[HSE06+D3(BJ)] VW2TaS8 (P3m1), neutral W vacancy (site 1 of 2), 36-atom cell: electronic DOS in a window of about ±0.4 eV centered on the Fermi energy = 0.099 states/eV per atom, DOS spin polarization near EF = -15.32 %, highest spin magnetic moment among all atomic sites = 1.173 μB
[MS1] YAg5 (F-43m): electronic DOS in a window of about ±0.4 eV centered on the Fermi energy = 0.492 states/eV per atom
[GGA-PBEsol] tetragonal Mg2MnIr5B2 (#127) (remark: not the ground state): electronic DOS in a window of about ±0.4 eV centered on the Fermi energy = 0.370 states/eV per atom, DOS spin polarization near EF = 36.49 %, highest spin magnetic moment among all atomic sites = 2.826 μB
[MS1] cubic PdZn7 (#225), cobalt on the palladium site (Co_Pd), 1 in 4 (remark: doubtful): electronic DOS in a window of about ±0.4 eV centered on the Fermi energy = 0.231 states/eV per atom
[r²SCAN+SOC] orthorhombic Sc4HfN5 (#71), boron on the nitrogen site (B_N) (site 3 of 3), 20% B: electronic DOS in a window of about ±0.4 eV centered on the Fermi energy = 0.272 states/eV per atom
[HISS] La7RuPt4 (Cm): electronic DOS in a window of about ±0.4 eV centered on the Fermi energy = 0.586 states/eV per atom
[r²SCAN] trigonal CoNi (#164), neutral antisite cobalt on the nickel sublattice (Co_Ni), 36-atom cell: electronic DOS in a window of about ±0.4 eV centered on the Fermi energy = 0.845 states/eV per atom, DOS spin polarization near EF = -64.87 %, net μ_spin per cell = 45.67 μB, highest spin magnetic moment among all atomic sites = 1.929 μB
[HSE12s] tetragonal CaMgLaAg (#99): electronic DOS in a window of about ±0.4 eV centered on the Fermi energy = 0.732 states/eV per atom
[optPBE-vdW] tetragonal CoPt4Ni2Cu (#99), palladium on the nickel site (Pd_Ni) (site 2 of 2), 5.56% Pd: electronic DOS in a window of about ±0.4 eV centered on the Fermi energy = 1.226 states/eV per atom, DOS spin polarization near EF = -32.36 %, net μ_spin per cell = 39.29 μB, highest spin magnetic moment among all atomic sites = 1.884 μB
[r²SCAN] tetragonal Ca3Mg4Sc (#123), barium on the calcium site (Ba_Ca) (next to 5 Ca, 8 Mg and 1 Sc), 1 in 12: electronic DOS in a window of about ±0.4 eV centered on the Fermi energy = 0.830 states/eV per atom
[OFR2] rhombohedral Co3Ga4 (#166), iridium on the cobalt site (Ir_Co) (11-fold site), 1 in 12: electronic DOS in a window of about ±0.4 eV centered on the Fermi energy = 0.697 states/eV per atom
[r²SCAN] triclinic Y6Si2AsTe3 (#2), neutral tellurium vacancy (V_Te) (site 2 of 2), 36-atom cell: electronic DOS in a window of about ±0.4 eV centered on the Fermi energy = 0.295 states/eV per atom
[r²SCAN] cubic Ti3VN4 (#221) (remark: doubtful: the cells may be in different spin or electronic states, so their differences needn't come from the stated change): electronic DOS in a window of about ±0.4 eV centered on the Fermi energy = 0.488 states/eV per atom, polycrystalline shear modulus in the Voigt-Reuss-Hill approximation = 184.2 GPa, Young's modulus (Voigt–Reuss–Hill average) = 454.2 GPa, mixing energy relative to TiN and VN in the Fm-3m structure = -22.25 meV/atom
[r²SCAN+SOC] hexagonal ScZrPd4Ga2 (#187), neutral zirconium interstitial (Zr_i), 32-atom cell: electronic DOS in a window of about ±0.4 eV centered on the Fermi energy = 0.488 states/eV per atom
[optB88-vdW] trigonal Ru2Co7Cu7 (#156), iridium on the cobalt site (Ir_Co) (site 5 of 7), 14.3% Ir: electronic DOS in a window of about ±0.4 eV centered on the Fermi energy = 0.853 states/eV per atom, DOS spin polarization near EF = -31.72 %, net μ_spin per cell = 8.95 μB, highest spin magnetic moment among all atomic sites = 1.646 μB
[TM] Ti4RuNi3Si4 (Pm), neutral Ru-on-Ti antisite (site 1 of 4), 24-atom cell: electronic DOS in a window of about ±0.4 eV centered on the Fermi energy = 0.665 states/eV per atom
[r²SCAN] Ba2Pd6AuB (R-3m), neutral Pd-on-Au antisite, 40-atom cell: electronic DOS in a window of about ±0.4 eV centered on the Fermi energy = 0.264 states/eV per atom
[GGA-PBEsol] monoclinic Mn4PAs3 (#6): electronic DOS in a window of about ±0.4 eV centered on the Fermi energy = 0.625 states/eV per atom, DOS spin polarization near EF = -42.54 %, highest spin magnetic moment among all atomic sites = 1.653 μB
[GGA-PBEsol] tetragonal TiIr2In (#139), neutral nitrogen at an interstitial site (N_i), 32-atom cell: electronic DOS in a window of about ±0.4 eV centered on the Fermi energy = 0.359 states/eV per atom
[r²SCAN] tetragonal NbIrCo2 (#123): electronic DOS in a window of about ±0.4 eV centered on the Fermi energy = 0.738 states/eV per atom
[GGA-PBEsol] Ag5Pb2O6 (P-31m): electronic DOS in a window of about ±0.4 eV centered on the Fermi energy = 0.115 states/eV per atom
[HSE] cubic Rb2NbCl6 (#225), neutral helium at an interstitial site (He_i), 36-atom cell (remark: doubtful: the run may have ended in a false, metastable or unconverged electronic or spin state): electronic DOS in a window of about ±0.4 eV centered on the Fermi energy = 0.451 states/eV per atom
[GGA-PBEsol] La2Pt4AuSn3 (P-4m2), neutral Pt-on-La antisite, 30-atom cell: electronic DOS in a window of about ±0.4 eV centered on the Fermi energy = 0.566 states/eV per atom
[HSEsol] hexagonal Ti3Sn, bismuth on the tin site (Bi_Sn), 1 in 6: electronic DOS in a window of about ±0.4 eV centered on the Fermi energy = 0.806 states/eV per atom
[r²SCAN] tetragonal La2YSn (#123): electronic DOS in a window of about ±0.4 eV centered on the Fermi energy = 1.160 states/eV per atom
[rev-vdW-DF2] triclinic V2Pd8As (#2), gold on the palladium site (Au_Pd) (next to 1 As), 1 in 24: electronic DOS in a window of about ±0.4 eV centered on the Fermi energy = 0.788 states/eV per atom
[OFR2] tetragonal NbMo5Pt2 (#115), neutral niobium vacancy (V_Nb), 32-atom cell: electronic DOS in a window of about ±0.4 eV centered on the Fermi energy = 1.014 states/eV per atom
[GGA-PBEsol] orthorhombic Hf4Nb2TiC7 (#44), neutral hafnium vacancy (V_Hf) (site 1 of 4), 28-atom cell: electronic DOS in a window of about ±0.4 eV centered on the Fermi energy = 0.261 states/eV per atom
[OFR2] Pd3S4 (Fd-3m), Se substituting for S, 1 in 32: electronic DOS in a window of about ±0.4 eV centered on the Fermi energy = 0.449 states/eV per atom
[r²SCAN] Ru8SiGe3 (Pm): electronic DOS in a window of about ±0.4 eV centered on the Fermi energy = 0.801 states/eV per atom, mixing energy relative to Ru2Si and Ru2Ge in the Pnma structure = 3.817 meV/atom
[GGA-PBEsol] rhombohedral Y3N2 (#166), neutral yttrium vacancy (V_Y) (3-fold site), 35-atom cell: electronic DOS in a window of about ±0.4 eV centered on the Fermi energy = 0.565 states/eV per atom
[LDA] B2 FeAl, niobium on the iron site (Nb_Fe), 1 in 16: electronic DOS in a window of about ±0.4 eV centered on the Fermi energy = 1.251 states/eV per atom, DOS spin polarization near EF = -37.72 %, net μ_spin per cell = 6.818 μB, highest spin magnetic moment among all atomic sites = 1.504 μB